DFT results

gallium at the Σ11 (332)[1-10] symmetric tilt boundary of body-centered cubic Mo, replacing Mo at the most open boundary site, coverage of one solute atom per 0.93 nm² by r2SCAN (remark: this method missed its lab check) -> segregation energy from a substitutional site in bulk Mo (negative if bound) -0.15 eV
amorphous Ga-Zn mixed oxide with a molar Ga-to-Zn ratio of 5:1, O atom (bonded to 3 Ga; 3.11 Å from the defect) at interstitial H (charge -1; as a hydroxyl; nearest metals Ga at 2.4 Å, Ga at 2.6 Å, Ga at 2.7 Å, Zn at 3.0 Å and Ga at 3.2 Å) by r2SCAN (remark: such values missed their lab check; a learned potential made the glass; metals trap two of the electrons) -> quadrupole coupling C_Q of ¹⁷O 4.93 MHz, field-gradient asymmetry η 0.58
the reaction AlH3(N(CH3)3)* → AlH3* + N(CH3)3* on Ru(0001) precovered with 11.8 F per nm², 1.02 nm² cell by harmonic transition-state theory on r2SCAN+rVV10//rev-vdW-DF2 (remark: the same calculation in rev-vdW-DF2 missed its lab check on clean surfaces' barriers; an adsorbed state may be short-lived; it may split as it lands; only an estimate, as no saddle converged; may be too fast, as any rise to the separated fragments isn't counted) -> log10 of the forward rate constant in s⁻¹ (200 °C) -16.6, log10 of the forward rate constant in s⁻¹ (300 °C) -11.2, log10 of the forward rate constant in s⁻¹ (400 °C) -7.4
NbN (space group Fm-3m), stretched along [111] with all other stress components relaxed to a constant 8 GPa hydrostatic pressure, stress and strain in excess of their hydrostatic values by r2SCAN (remark: in r2SCAN the structure is unstable, or nearly so, even before it's strained) -> volume change (at 25% tensile strain) 6.9 %, volume change (at 27.5% tensile strain) 8.3 %, volume change (at 30% tensile strain) 9.6 %, volume change (at 32.5% tensile strain) 10.9 %, volume change (at 35% tensile strain) 12.6 %, volume change (at 37.5% tensile strain) 14.3 %
saddle-point geometry for B migrating into the stepped Ir(211) surface, B areal density 1.4 nm⁻², path endpoints: lowest-energy sites on the surface and up to 2.15 Å below it by rev-vdW-DF2 (remark: the saddle leads to a state with a displaced host atom) -> height of B above the clean surface's top atoms -1.28 Å, distance from B to the nearest Ir 1.95 Å, Bader charge of B 0.65 e
RuSi (space group Pm-3m), in uniaxial strain normal to (111), lateral lattice held by r2SCAN (remark: past the first instability in r2SCAN) -> strain energy (at 9% tensile strain) 92.3 meV/atom, strain energy (at 12% tensile strain) 151.3 meV/atom, strain energy (at 15% tensile strain) 218.0 meV/atom, strain energy (at 18% tensile strain) 289.7 meV/atom, strain energy (at 21% tensile strain) 364.4 meV/atom, strain energy (at 24% tensile strain) 440.7 meV/atom
pristine copper (111) substrate, surface Cu atom (bonded to 9 Cu, and to In of the adsorbate; level with the adsorbate-free surface's top heavy atom; one of 3 alike) beside intact adsorbed InCp, θ = 1.14 nm⁻² by r2SCAN ΔSCF on r2SCAN+rVV10 geometries (remark: its lab check passed, but had no case like this) -> core-level Cu 2p3/2 binding energy (from the Fermi level, calibrated to one measured line) 932.86 eV, core-level Cu 2p3/2 binding-energy shift (relative to the substrate's own line) 0.06 eV, initial-state part of the Cu 2p3/2 shift (relative to the substrate's own line) 0.01 eV, final-state (screening) part of the Cu 2p3/2 shift (relative to the substrate's own line) 0.05 eV
hydroxylated α-Al2O3(0001) surface with 5.1 terminal and 5.1 bridging OH groups per nm², surface O atom (bonded to 2 H; accepting an H bond from O, donating an H bond to F, donating an H bond to O; 0.2 Å above the adsorbate-free surface's top heavy atom) beside reacted HF (split into F (on Al) and H2O (with OH from the slab, with no bond to the surface)), θ = 0.73 nm⁻² by PBEsol ΔSCF on r2SCAN+rVV10 geometries (remark: its lab check passed, but had no case like this; other products may be lower) -> core-level O 1s binding energy (from the vacuum level of the adsorbate-free surface, calibrated to one measured line) 538.46 eV, core-level O 1s binding-energy shift (relative to the substrate's own line) 1.95 eV